We ran MS2 on magnesium hydride (MgH₂) (Fm3̄m) and found that its density of states within about 0.2 eV of the Fermi level is 0.055 states/eV per atom and its energy relative to the rutile structure is 114.0 meV/atom. When Au₈S (Immm) is calculated with TPSS, the density of states within about 0.2 eV of the Fermi level is 0.318 states/eV per atom. When La₂Al₂I (P6₃/mmc) (fixed La₂Ru₂I cell) is calculated with PBE, the density of states within about 0.2 eV of the Fermi level is 0.419 states/eV per atom. We ran revPBE+D3(BJ) on dhcp aluminum (P6₃/mmc) and found that its density of states within about 0.2 eV of the Fermi level is 0.384 states/eV per atom and its energy relative to the fcc structure is 15.97 meV/atom. We ran LAK on FeRhGe (P6̄2m) ([112̄0]–[11̄00] shear strain: +6.75%) and found that its density of states within about 0.2 eV of the Fermi level is 0.478 states/eV per atom, its spin polarisation near the Fermi level is -63.57 % and its largest spin moment on one atom is 3.159 μB. We ran r2SCAN on HfTaB₂ (P4/mmm) and found that its density of states within about 0.2 eV of the Fermi level is 0.298 states/eV per atom, its mean Fermi velocity is 8.280 10⁵ m/s, its shear modulus (Hill average) is 136.6 GPa, its Young's modulus (Hill average) is 339.4 GPa, its elastic constant C11 is 386.7 GPa and its elastic constant C12 is 185.5 GPa. When a sheet of FeNiO4 is calculated with LDA, the density of states within about 0.2 eV of the Fermi level is 0.392 states/eV per atom, the spin polarisation near the Fermi level is -99.84 % and the largest spin moment on one atom is 1.804 μB. When TiMo₃N₄ (P6̄m2) is calculated with PBE, the density of states within about 0.2 eV of the Fermi level is 0.459 states/eV per atom. We ran PBE on Fe₄Pd₂AlBi (R3m) and found that its density of states within about 0.2 eV of the Fermi level is 0.629 states/eV per atom, its spin polarisation near the Fermi level is -38.51 % and its largest spin moment on one atom is 2.871 μB. We ran PBE on SnGeSi (Imm2) (+2% uniaxial strain along [100]) and found that its density of states within about 0.2 eV of the Fermi level is 0.071 states/eV per atom, its energy relative to the unstrained cell is 2.258 meV/atom and its uniaxial stress, positive in tension is 1.506 GPa. We ran LDA on AuVO2 (R-3m) (+2.25% uniaxial strain along [0001]) and found that its density of states within about 0.2 eV of the Fermi level is 0.475 states/eV per atom, its mean Fermi velocity is 2.883 10⁵ m/s, its spin polarisation near the Fermi level is 56.56 % and its largest spin moment on one atom is 0.856 μB. When NbSnSe₂Te₂ (P2/m) (-4.5% biaxial (001) strain at constant perpendicular cell length) is calculated with LDA, the density of states within about 0.2 eV of the Fermi level is 0.407 states/eV per atom. We ran PBEsol on Cu₂BC₂ (I4/mmm) (fixed Li₂BC₂ cell) and found that its density of states within about 0.2 eV of the Fermi level is 0.312 states/eV per atom. When Co₂NF (R3m) is calculated with r2SCAN (remark: doubtful), the density of states within about 0.2 eV of the Fermi level is 0.310 states/eV per atom and the spin polarisation near the Fermi level is -7.31 %. When IrPdGe₂ (P2₁) is calculated with LDA, the density of states within about 0.2 eV of the Fermi level is 0.537 states/eV per atom. When CoPtPd₂Si₄ (Pm) (+0.75% [001] uniaxial strain) is calculated with PBE, the density of states within about 0.2 eV of the Fermi level is 0.271 states/eV per atom, the energy relative to the unstrained cell is 0.421 meV/atom and the uniaxial stress, positive in tension is 1.240 GPa.